Simulation summary

* Be2HfF8 in I-4: r²SCAN magnetic moment 0.00 μB per atom
* mercury difluoride in Fm3̄m: r²SCAN magnetic moment 0.00 μB per atom